When Co3Pt3Ni2 [Pmm2, No. 25] is calculated with EAM (force field), the bulk modulus B is 209 GPa.
We ran r²SCAN+rVV10 on τ-manganese aluminum [P4/mmm, No. 123] and found that its volume is 13.3 Å³ per atom.
When Cu3Mg2CdSb4 [P-42m, No. 111] is calculated with RPBE, the volume is 26.7 Å³ per atom.
We ran PET-OMAD-S (machine-learned potential) on GeSi5 [P2/m, No. 10] and found that its E_f is 0.00 eV/atom.
We ran PBEsol on CoPtCu [P3m1, No. 156] (ε_biax = -1.6% in the (0001) plane) and found that its cell parameter a is 2.597 Å, its lattice constant c is 6.369 Å, its D_calc is 14.18 g/cm3, its mean NN distance is 2.528 Å, its shortest Pt–neighbor distance in the first coordination shell is 2.597 Å and its maximum first-shell bond length around platinum is 2.687 Å.
When ordered Ta0.5Nb0.5Al3 [C2/m, No. 12] is calculated with LDA, the calculated energy gap is 0.00 eV.
When GaGeSbS4 [I-4m2, No. 119] is calculated with PBE, the calculated energy gap is 0.00 eV.
We ran PBE on FeBN2 [P-6m2, No. 187] and found that its DOS near E_F (about ±0.2 eV) is 0.436 states/eV per atom and its average band velocity magnitude at E_F is 3.140 10⁵ m/s.
We ran LDA+U on SrCaZr2O6 [P4/mmm, No. 123] (remark: doubtful) and found that its harmonic mean of the directional hole effective masses is 1.218 m₀.
We ran PBEsol on IrAgCd4Al2 [R3m, No. 160] (at 5 GPa) and found that its DOS near E_F (about ±0.2 eV) is 0.361 states/eV per atom.
We ran PBEsol on PtNi3Ge2Si2 [Pm, No. 6] and found that its E_f is -0.51 eV/atom.
When BaK2S2 [P-3m1, No. 164] (ε_[11-20] = +1%, uniaxial) is calculated with PBEsol, the mean strain normal to the load axis is -0.344 %.
When Co2GaAl [P4/mmm] is calculated with PET-MAD-S 1.6 (machine-learned potential), the volume is 11.4 Å³ per atom.
When FeCoNi2 [Pmm2] (-1% biaxial strain in the (001) plane) is calculated with PBEsol, the DOS near E_F (about ±0.2 eV) is 0.720 states/eV per atom, the electron spin polarization in an energy window around E_F is -57.59 %, the largest atomic spin magnetic moment is 2.762 Bohr magnetons, the E_strained − E_unstrained is 2.405 meV per atom and the half-trace of the in-plane stress tensor (compression negative) is -3.200 GPa.
We ran PBE+D3 on Ag3SbO3 [R3c] and found that its volume is 15.3 Å³ per atom.
When SnReSeTe3 [P3m1, No. 156] is calculated with rev-vdW-DF2, the D_calc is 7.818 g/cm3, the mean NN distance is 2.808 Å, the cell parameter a is 3.684 Å, the lattice constant c is 13.86 Å and the average Re-site bond length (6 nearest neighbors) is 2.714 Å.